Simulation summary

formula, space group, system, method, remark, energy relative to the solution obtained from ferromagnetic initial spins [meV per V atom]
PbVS₃ (lead vanadium sulfide), #36, spin-restricted, PBEsol, -, 46.70
ZrVSi₂O₇, #5, ↑↓↑↓ spin stacking of (010) planes, mBEEF, doubtful: it includes the strain energy of another functional's geometry, 0.51
Cs₂KVBr₆ (cesium potassium vanadium bromide), #225, ↑↓↑↓ spin stacking of (001) planes, LDA, doubtful: it includes the strain energy of another functional's geometry, 25.67
HfVSnS₆ (hafnium vanadium tin sulfide), #156, spin-restricted, LDA, doubtful: it includes the strain energy of another functional's geometry, 95.14
WVSTe3, P3m1, no spin, LDA, doubtful: it includes the strain energy of another functional's geometry, -27.62
stibivanite-2M (Sb₂VO₅), -, spin-restricted, HSE06, doubtful: it includes the strain energy of another functional's geometry, 922.6
VPt₂S₆ (vanadium platinum sulfide), #148, ↑↓↑↓ spin stacking of (10-11) planes, rVV10, "doubtful: the cells may differ in a second way, such as a distortion that only some of them made, so their differences needn't come from the stated change", 28.40
RbCaVI2Cl4, C2, no spin, WC, doubtful: it includes the strain energy of another functional's geometry, 976.5
Ba₃V₂O₇ (barium vanadium oxide), #139, spin-restricted, PBEsol, doubtful: the differences between the cells may be largely numerical noise or rounding, 2.34
WV2O6, C2, no spin, HSE06, doubtful: it includes the strain energy of another functional's geometry, 1211
ordered VSnS₁.₅Se₂.₅, #156, spin-restricted, r2SCAN+D3(BJ), doubtful: it includes the strain energy of another functional's geometry, 342.8
ordered VPtSe₂.₅Te₁.₅, #156, ↑↓↑↓ spin stacking of (0001) planes, r2SCAN+D3(BJ), doubtful: it includes the strain energy of another functional's geometry, -1.17